Computed values

Task: estimate the r²SCAN result for La2NiRhZn4 [No. 38].
Answer: resistivity times mean free path along worst axis 24.9 ×10⁻¹⁶ Ω m²